monoclinic tantalum nickel telluride (TaNi2Te3) [P21/m], r2SCAN structure, axes b < a < c
functional: LAK
remark: without dispersion, so weakly bound layers or chains may lie too far apart
average carrier speed at the Fermi level: 3.39 ×10⁵ m/s

amorphous InGaZnO_x (In/Ga/Zn molar ratio 1/2/1), In atom (neighbours O at 2.04, 2.16 and 2.16 Å; nearest metal Ga at 2.88 Å; 1.89 Å from the defect) with the most spin in its sphere at an O vacancy (charge +1; the missing O was bonded to 1 In, 1 Ga and 1 Zn; nearest metals In at 1.9 Å, Zn at 2.0 Å, Ga at 2.6 Å, Ga at 3.7 Å and Ga at 3.9 Å)
functional: r2SCAN meta-GGA
remark: a learned potential made the glass; this form is never the stable one in HSE06
local s spin magnetization inside the PAW sphere: 0.182 electrons
n_p↑ − n_p↓ within the atomic PAW sphere: 0.112 electrons
atomic d spin population ρ_d within the PAW radius: -0.007 electrons